First-principles data

r²SCAN+D3(BJ) run on ordered MoSe₀.₅Te₁.₅ in #11, +2.25% shear, axes [001] and [010] finished: mean distance to the nearest neighbour = 2.666 Å, shortest distance from Mo to its first shell of neighbours = 2.509 Å, longest distance from Mo to its first shell of neighbours = 2.868 Å
HSEsol run on Ti₂Ni₂InP in #160, lattice parameters set to Ti₂Ni₂AlP values finished: theoretical band gap = 0.42 eV
PET-MAD-S 1.6 (machine-learned potential) run on ordered CoGa₀.₅Al₀.₅ in #123, ε_biax = +2% in the (110) plane, all other strains zero (remark: without LO-TO splitting) finished: highest zone-center phonon frequency = 362 cm⁻¹
SevenNet-0 (machine-learned potential) run on SnO₂ in #137 (remark: doubtful: the cell is unstable against strain in DFT) finished: elastic constant C11 = 249.5 GPa, elastic constant C12 = 231.3 GPa, elastic constant C13 = 72.94 GPa, elastic constant C33 = 172.9 GPa, elastic constant C44 = -31.48 GPa
DFT (PBE) run on InGaO₃ in #8, under uniaxial strain of -2% in the [010] direction (remark: doubtful: it includes the strain energy of another functional's geometry) finished: energy relative to the unstrained cell = 9.734 meV/atom
DFT (PBEsol) run on GaBCO, atomically thin sheet (remark: doubtful) finished: ionization potential = 6.02 eV
DFT (PBE) run on hieratite (K₂SiF₆), under uniaxial strain of +1.6% in the [001] direction (remark: doubtful) finished: hole mass (harmonic mean over directions) = 6.269 m_e
DFT-LDA run on zinc blende GaSb, (110) in-plane biaxial strain of +1.6% finished: lowest optical phonon at the zone centre (negative if imaginary) = 217.7 cm⁻¹
DFT-LDA run on GeSi6 in R3m, +2% biaxial strain in the (0001) plane finished: hole mass (harmonic mean over directions) = 0.199 m_e, energy relative to the unstrained cell = 10.59 meV/atom, mean in-plane stress, positive in tension = 4.060 GPa
PBE+D3(BJ) run on CuTe₂Br in #14, lattice parameters set to CuTe₂I values finished: hole mass (harmonic mean over directions) = 1.623 m_e
DFT (PBE) run on TaTi₃Si₂Ge₂ in #47 finished: volume = 15.8 Å³ per atom
DFT (PBEsol) run on SnHf2O6 in C2 (remark: doubtful) finished: formation energy = -2.56 eV per atom
rigid-ion Morse (force field) run on cubic BaTiO₃, ε_biax = +1.6% in the (001) plane, all other strains zero finished: energy relative to the unstrained cell = 6.936 meV/atom, mean in-plane stress, positive in tension = 5.185 GPa
LAK run on ordered Sn₀.₄Ge₀.₂Si₀.₄ in #160, (0001) in-plane biaxial strain of -2% (remark: doubtful: the gap is so narrow that the bands may be crossed or inverted) finished: theoretical smallest direct gap = 0.057 eV
r²SCAN+D4 run on hexagonal La₂O₃ in #164, (101̄0) in-plane biaxial strain of -0.75% finished: mean electron effective mass = 1.27 electron masses
DFT (PBE) run on NaBiF₂I₂ in #99 finished: formation energy = -1.59 eV per atom